Computed values

We ran PBE+D3(BJ) on Li2SrSi2 (I4/mmm, No. 139) (remark: doubtful: it includes the strain energy of another functional's geometry) and found that its formation energy is -0.3 eV/atom.